Calculated properties

We ran PBE on In$_{3}$Hg$_{3}$As$_{4}$Se$_{2}$ (001) (P-4m2) and found that its E$_{surf}$ is 0.14 J/m2.